- CeO4ScSr (space group Cmc21): r2SCAN+U formation energy from the elements -3.6 eV per atom
- Al3Ir4Zn (space group R-3m): DFT (r2SCAN) formation energy from the elements -0.9 eV per atom
- Ni4Pt3Zn (space group C2): DFT (r2SCAN) formation energy from the elements -0.1 eV per atom
- CeCl6KTl2 (space group P21/c): r2SCAN+U formation energy from the elements -2.0 eV per atom
- CoSbTe (space group Pmn21): DFT (r2SCAN) formation energy from the elements -0.2 eV per atom
- Au6CrZn (space group P4/mmm): DFT (r2SCAN) formation energy from the elements -0.1 eV per atom
- ClFV (space group C2/m): r2SCAN+U+rVV10 formation energy from the elements -2.2 eV per atom
- CrNi2S4 (space group Imma): DFT (r2SCAN) formation energy from the elements -0.7 eV per atom
- BaO6SnTe (space group P-31c): DFT (r2SCAN) formation energy from the elements -2.0 eV per atom
- RbHgClF2 (space group P4/mmm): DFT (r2SCAN) formation energy from the elements -1.9 eV per atom
- GaYZn11 (space group C2/m): DFT (r2SCAN) formation energy from the elements -0.2 eV per atom
- HoN3O9 (space group P21/c): r2SCAN+rVV10 formation energy from the elements -1.1 eV per atom
- Ti2CrIr5 (space group Pbam): DFT (r2SCAN) formation energy from the elements -0.7 eV per atom
- BaPtSr3 (space group Pmn21): r2SCAN+rVV10 formation energy from the elements -0.4 eV per atom
- AlGe (space group Cmc21): DFT (r2SCAN) formation energy from the elements 0.1 eV per atom
- La8SiTe4S3 (space group R-3m): r2SCAN+rVV10 formation energy from the elements -2.0 eV per atom
- Co7Pt (space group Fm-3m): DFT (r2SCAN) formation energy from the elements 0.0 eV per atom
- LiNaPo (space group P4/nmm): r2SCAN+rVV10 formation energy from the elements -1.0 eV per atom
- LaMgPd (space group P-62m): DFT (r2SCAN) formation energy from the elements -0.7 eV per atom
- NaBiCoCl6 (space group P-31c): r2SCAN+U+rVV10 formation energy from the elements -1.3 eV per atom
- Co6Ga6Sc (space group Immm): DFT (r2SCAN) formation energy from the elements -0.3 eV per atom
- CsKSe (space group Pnma): r2SCAN+rVV10 formation energy from the elements -1.3 eV per atom
- Ag6Mg6Y (space group Immm): DFT (r2SCAN) formation energy from the elements -0.2 eV per atom
- Cl3Er5O10Se2 (space group C2/m): DFT (r2SCAN) formation energy from the elements -2.9 eV per atom
- AgCrF6Zn (space group P-31c): r2SCAN+U formation energy from the elements -2.5 eV per atom
- AlAuGa2Sr (space group Imm2): DFT (r2SCAN) formation energy from the elements -0.6 eV per atom
- FeTa6W5 (space group Immm): DFT (r2SCAN) formation energy from the elements -0.1 eV per atom
- Na2S4ScTi (space group P2/m): DFT (r2SCAN) formation energy from the elements -1.8 eV per atom
- Mg5Si3 (space group P4/ncc): DFT (r2SCAN) formation energy from the elements -0.1 eV per atom
- AgAuMn (space group I4mm): DFT (r2SCAN) formation energy from the elements -0.2 eV per atom
- Y2NiRh3As4 (space group P-4m2): DFT (r2SCAN) formation energy from the elements -0.9 eV per atom
- GdLi4O6Sb (space group C2): DFT (r2SCAN) formation energy from the elements -2.3 eV per atom